Calculated properties

[HSE06 on r2SCAN geometries] low-density amorphous structure of InGaZnO4 at 5.24 grams per cubic centimetre, Zn atom (neighbours O at 1.97, 2.03, 2.05 and 2.10 Å; H at 1.76 Å; nearest metal Ga at 3.12 Å; 1.76 Å from the defect) at interstitial H (charge 0; as H on metal; nearest metals Zn at 1.7 Å, Zn at 1.8 Å, In at 3.0 Å, Zn at 3.1 Å and Ga at 3.5 Å) (remark: a learned potential made the glass; the structure isn't a minimum in HSE06; this form is never the stable one in HSE06): s-projected atomic spin population (PAW sphere) = -0.014 electrons, p-projected spin density integrated over the atomic PAW sphere = -0.004 electrons, net spin of d character in the atom's projector augmented-wave sphere = 0.068 electrons